Simulation summary

With r2SCAN meta-GGA, we obtain for Heusler Co2MnGa (Fm-3m) a volume of 11.4 Å³/atom.
With DFT-LDA, we obtain for WAl (Fd-3m) a volume of 14.6 Å³/atom.
With DFT (PBEsol), we obtain for Rh5Pb (R32) a volume of 14.9 Å³/atom.
With DFT (PBEsol), we obtain for Rb2NaIrCl6 (I4/m) a volume of 25.6 Å³/atom.
Calculations on Ru3Ir2Ag (P3m1) with r2SCAN+rVV10 yield a volume of 14.2 Å³/atom.
Calculations on Ca4Au (Pm-3m) with MS2 yield a volume of 39.0 Å³/atom.
Calculations on NiPdAg2O4 (P2/m) (biaxially strained by +1% in the (001) plane) with PBE0 yield a volume of 12.7 Å³/atom.
With r2SCAN+D3(BJ), we obtain for ordered Sb2S1.5Se0.5Te (R3m) a volume of 27.3 Å³/atom.